Within LAK, ZnPd$_2$In [Fm$\bar{3}$m, No. 225] is found to have a formation energy from the elements of -0.51 eV/atom.